DFT results

* Co (Fm-3m), under (111)[-1-12] shear, all other stress components relaxed: GGA-PBEsol total magnetic moment per 1-atom cell at 0% shear strain 1.61 Bohr magnetons, total magnetic moment per 1-atom cell at 1.4% shear strain 1.61 Bohr magnetons, total magnetic moment per 1-atom cell at 3.5% shear strain 1.61 Bohr magnetons, total magnetic moment per 1-atom cell at 7% shear strain 1.61 Bohr magnetons, total magnetic moment per 1-atom cell at 10.5% shear strain 1.62 Bohr magnetons, total magnetic moment per 1-atom cell at 14% shear strain 1.63 Bohr magnetons